| crystal | space group | system | theory | result |
|---|---|---|---|---|
| YRhPtSi2 | I-4m2 | neutral Si-on-Rh antisite, 25-atom cell | r2SCAN+SOC | DOS near EF (about ±0.4 eV) 0.433 states/eV per atom |
| H3 Na2 Rb1 | Immm | - | DFT-PBEsol | bulk modulus 18 GPa |
| Au2 Ca5 | C2/c | - | DFT-PBEsol | DOS near EF (about ±0.4 eV) 0.831 states/eV per atom |
| Ge5 Te1 Y8 | I-4 | - | HSE12s | DOS near EF (about ±0.4 eV) 0.633 states/eV per atom |